{"compound": "ordered Sn0.125Ge0.875", "space_group": "Cm", "system": "under biaxial strain of +1% in the (001) plane", "method": "DFT (PBEsol)", "volume [Å³ per atom]": 24.5}
{"compound": "Hf3ZrN4", "space_group": "Cmmm", "method": "DFT (PBE)", "density of states within about 0.2 eV of the Fermi level [states/eV per atom]": 0.290}
{"compound": "A15 vanadium-gallium", "method": "DFT (PBE)", "energy of formation [eV per atom]": -0.18}
{"compound": "zinc-blende aluminum phosphide", "method": "DFT (PBE)", "lattice constant a [Å]": 5.506, "density [g/cm³]": 2.306, "mean distance to the nearest neighbour [Å]": 2.384, "experiment": "a = 5.46 Å (cubic), density = 2.4 g/cm³ (cubic, 300 K)"}
{"compound": "BiFe2LaO6", "space_group": "R3", "system": "+1.6% (0001) biaxial strain, out-of-plane dimension fixed", "method": "PET-OMat-S (machine-learned potential)", "energy relative to the unstrained cell [meV/atom]": 7.025, "mean in-plane stress, positive in tension [GPa]": 5.369}
{"compound": "AuO2V", "space_group": "R-3m", "method": "DFT-LDA", "remark": "doubtful: it relaxed to a cell whose proportions differ from the given one's by over 8%", "energy of formation [eV per atom]": -1.76}
{"compound": "ordered InSe0.5S0.5", "space_group": "P-6m2", "method": "HSE06@PBE", "calculated smallest direct gap [eV]": 1.092}
{"compound": "ordered Cd0.75Zn0.25Te0.5Se0.5", "space_group": "Cmm2", "system": "+1% (010) biaxial strain, out-of-plane dimension fixed", "method": "Stillinger-Weber (force field)", "energy relative to the unstrained cell [meV/atom]": 2.175, "mean in-plane stress, positive in tension [GPa]": 1.168}